Computed values

Fe2Au6Li [C2/m, No. 12], lattice parameters set to Fe2Au6Cu values | PBEsol | magnetic moment 0.72 μB per atom
TiMnO4 [P2_1/c, No. 14] | TPSS | magnetic moment 0.00 μB per atom
UNi4In [F-43m], +1.5% uniaxial strain along [110], other dimensions held | PBEsol | magnetic moment 0.06 μB per atom
CaTaNbCo3 [I4/mmm, No. 139] | r²SCAN | magnetic moment 0.53 μB per atom